BaInGe (P63/mmc)
functional: r2SCAN
remark: metallic, and in good metals electrons carry most of the heat
bulk over shear modulus: 1.44
longitudinal sound speed: 3.66 km/s
transverse sound speed: 2.20 km/s
mean sound speed: 2.43 km/s
Debye temperature: 229 K
minimum lattice thermal conductivity: 0.45 W/(m K)

Bi2ZnPtO6 (P21/c)
functional: r2SCAN
bulk over shear modulus: 2.34
longitudinal sound speed: 4.13 km/s
transverse sound speed: 2.16 km/s
mean sound speed: 2.41 km/s
Debye temperature: 308 K
minimum lattice thermal conductivity: 0.86 W/(m K)